Simulation summary

We ran r²SCAN+rVV10 on K substituting for Ba (site 1 of 2) in Ba3HfTi2O9 [Pmm2] (1 in 6) (remark: doubtful: the moment doesn't fit the electron count, so bands are partly filled on this k-mesh) and found that its net magnetic moment of the simulation cell (spin only) is 0.875 μB and its maximum site-projected spin moment is 0.146 μB.
When an aluminum-for-silicon substitution (site 1 of 2) in O₈ScSi₂Ta [I-4m2] (25% Al) is calculated with r2SCAN, the net magnetic moment of the simulation cell (spin only) is 1 μB and the maximum site-projected spin moment is 0.153 μB.
When a neutral Na-on-Hg antisite in Na2HgO2 [I4/mmm] (25-atom cell) is calculated with PBE+D3(BJ), the net magnetic moment of the simulation cell (spin only) is 1 μB and the maximum site-projected spin moment is 0.286 μB.
We ran PBE on P substituting for C (site 1 of 2) in Si3C2Ge [P21] (1 in 8) (remark: doubtful) and found that its net magnetic moment of the simulation cell (spin only) is 0.259 μB and its maximum site-projected spin moment is 0.006 μB.
When a bismuth-for-silicon substitution in wurtzite CSi (1 in 18) is calculated with WC (remark: doubtful: the moment doesn't fit the electron count, so bands are partly filled on this k-mesh), the net magnetic moment of the simulation cell (spin only) is 0.637 μB and the maximum site-projected spin moment is 0.072 μB.
When a silver-for-magnesium substitution (site 1 of 3) in FH₇Mg₄ [Amm2] (1 in 8) is calculated with PBE+D3, the net magnetic moment of the simulation cell (spin only) is 1 μB and the maximum site-projected spin moment is 0.238 μB.
When an oxygen-for-fluorine substitution (site 1 of 4) in CaF₄Pb [P2₁/m] (12.5% O) is calculated with PBEsol+D3, the net magnetic moment of the simulation cell (spin only) is 0.999 μB and the maximum site-projected spin moment is 0.507 μB.
We ran PBEsol on a carbon-for-nitrogen substitution (next to 3 Ge) in ordered Ge₂.₅Si₀.₅N₄ [I-4] (1 in 16) and found that its net magnetic moment of the simulation cell (spin only) is 1 μB and its maximum site-projected spin moment is 0.397 μB.
When the neutral hydrogen interstitial in AlCOSc [P6₃mc] (32-atom cell) is calculated with r2SCAN (remark: doubtful), the net magnetic moment of the simulation cell (spin only) is 0.001 μB and the maximum site-projected spin moment is 0.000 μB.
We ran mBJ on a silicon-for-antimony substitution (site 1 of 4) in Al₃AsSb₂ [P3m1] (1 in 12) (remark: doubtful) and found that its net magnetic moment of the simulation cell (spin only) is 0.004 μB and its maximum site-projected spin moment is 0.000 μB.
When a neutral V vacancy in YVO4 [I41/amd] (36-atom cell) is calculated with PBEsol+U, the net magnetic moment of the simulation cell (spin only) is 1 μB and the maximum site-projected spin moment is 0.377 μB.
We ran mBJ on an indium-for-cadmium substitution in CdCl₂ [P-4m2] (1 in 8) and found that its net magnetic moment of the simulation cell (spin only) is 1 μB and its maximum site-projected spin moment is 0.495 μB.
When a nitrogen-for-oxygen substitution (2-fold site) in HfO₆Sr₂Zr [I4/m] (1 in 18) is calculated with PBE, the net magnetic moment of the simulation cell (spin only) is 1 μB and the maximum site-projected spin moment is 0.561 μB.
We ran PBE on a bromine-for-selenium substitution in MoSeTe [P-6m2] (1 in 8) (remark: doubtful: the moment doesn't fit the electron count, so bands are partly filled on this k-mesh) and found that its net magnetic moment of the simulation cell (spin only) is 0.561 μB and its maximum site-projected spin moment is 0.205 μB.
We ran revPBE on a bismuth-for-tin substitution in Se₄SnZr [P-3m1] (1 in 4) (remark: doubtful: the moment doesn't fit the electron count, so bands are partly filled on this k-mesh) and found that its net magnetic moment of the simulation cell (spin only) is 0.556 μB and its maximum site-projected spin moment is 0.051 μB.
When a neutral missing cadmium atom in spinel CdIn₂O₄ (28-atom cell) is calculated with PBE, the net magnetic moment of the simulation cell (spin only) is 1.999 μB and the maximum site-projected spin moment is 0.393 μB.
When neutral interstitial niobium in Ge₂NbO₈Y [I-4] (24-atom cell) is calculated with PBEsol, the net magnetic moment of the simulation cell (spin only) is 0.975 μB and the maximum site-projected spin moment is 0.314 μB.
We ran r²SCAN+D3(BJ) on a neutral missing lanthanum atom (site 1 of 5) in La₅O₉Y [Cm] (45-atom cell) and found that its net magnetic moment of the simulation cell (spin only) is 3 μB and its maximum site-projected spin moment is 0.760 μB.
When a neutral missing gallium atom (site 2 of 3) in ordered Ga₀.₅Al₀.₅As [Cm] (36-atom cell) is calculated with MS2, the net magnetic moment of the simulation cell (spin only) is 1.078 μB and the maximum site-projected spin moment is 0.186 μB.
We ran r2SCAN on a lead-for-aluminum substitution (6-fold site) in Al₂O₃ [R3m] (1 in 14) and found that its net magnetic moment of the simulation cell (spin only) is 1 μB and its maximum site-projected spin moment is 0.172 μB.
When a neutral Mo-on-S antisite (site 2 of 2) in 3R-MoS2 [R3m] (under -1% of biaxial strain in the (0001) plane, 36-atom cell) is calculated with rev-vdW-DF2, the net magnetic moment of the simulation cell (spin only) is 2 μB and the maximum site-projected spin moment is 1.472 μB.
When a carbon-for-nitrogen substitution (site 2 of 4) in ordered In₀.₇₅Ga₀.₂₅N [P3m1] (25% C) is calculated with revPBE+D3(BJ) (remark: doubtful), the net magnetic moment of the simulation cell (spin only) is 0.271 μB and the maximum site-projected spin moment is 0.220 μB.
When a neutral missing gallium atom (site 1 of 2) in AlGa₂P₃ [P3m1] (24-atom cell) is calculated with rSCAN (remark: doubtful), the net magnetic moment of the simulation cell (spin only) is 1.094 μB.
When a silicon-for-phosphorus substitution in Li₃PS₄ [Fmm2] (under -0.75% of biaxial strain in the (110) plane (on the ordered crystal's own axes), 1 in 4) is calculated with HSE06 (remark: doubtful), the net magnetic moment of the simulation cell (spin only) is 0.002 μB and the maximum site-projected spin moment is 0.009 μB.